LiLuNiSn (space group F-43m) (+2% biaxial strain in the (001) plane, other dimensions held) was studied in DFT (PBEsol) (remark: without LO-TO splitting), where its highest optical phonon frequency at Γ equals 370 1/cm. Within DFT (PBEsol), AgZn2GaS4 (space group I-42m) (remark: without LO-TO splitting) is found to have a highest optical phonon frequency at Γ of 357 1/cm. Ta2W4Ti (space group R-3m) was studied in r2SCAN meta-GGA (remark: without LO-TO splitting), where its highest optical phonon frequency at Γ equals 275 1/cm. Within PET-OMat-S (machine-learned potential), In7N3Sb4 (space group R3) (remark: without LO-TO splitting) is found to have a highest optical phonon frequency at Γ of 441 1/cm.